La2Co3Ge (space group R-3m), using the La2Rh3Ge cell parameters | rSCAN | calculated band-gap energy: 0.00 eV